We ran r2SCAN on HSE06 geometries on Ag on Si's site next to interstitial H in diamond cubic Si (Fd-3m) (charge -1, spin 1/2, about Cs symmetry, nucleus: Si with 4 Si at 2.35 to 2.36 Å, 3.8 Å from the atom with the most spin, mean of 2 alike, the lower in axial coupling's size of 2 such) (remark: not fully relaxed; the isotropic part lacks core polarization) and found that its isotropic hyperfine interaction with the ²⁹Si nucleus is -14.2 MHz and its axial component b of the ²⁹Si hyperfine tensor (A∥ = a + 2b) is -2.09 MHz.

We ran r2SCAN on HSE06 geometries on Fe$_{Si}$ in beta-trisilicon tetranitride (P6$_3$/m, No. 176) (charge -2, spin 2, about Cs symmetry, nucleus: Si with 4 N at 1.65 to 1.75 Å, 2.99 Å from the atom with the most spin) (remark: the isotropic part lacks core polarization) and found that its isotropic hyperfine interaction with the ²⁹Si nucleus is -0.70 MHz and its axial component b of the ²⁹Si hyperfine tensor (A∥ = a + 2b) is -0.56 MHz.

We ran HSE06 on a vanadium-for-silicon substitution in α-quartz silicon(IV) oxide (charge -1, spin 1, about C2 symmetry, nucleus: Si with 4 O at 1.61 to 1.62 Å, 4.39 Å from the atom with the most spin, mean of 2 alike) (remark: the isotropic part lacks core polarization) and found that its isotropic hyperfine interaction with the ²⁹Si nucleus is -0.17 MHz and its axial component b of the ²⁹Si hyperfine tensor (A∥ = a + 2b) is -0.18 MHz.

When interstitial Ti in 4H-SiC (P63mc) (4H polytype, charge 0, spin 1, about Cs symmetry, nucleus: Si with 4 C at 1.80 to 1.98 Å and 1 Ti at 2.20 Å, 2.2 Å from the atom with the most spin) is calculated with DD-PBE0 on HSE06 geometries (remark: the ground state is unsure; the isotropic part lacks core polarization), the isotropic hyperfine interaction with the ²⁹Si nucleus is 11.7 MHz and the axial component b of the ²⁹Si hyperfine tensor (A∥ = a + 2b) is -0.85 MHz.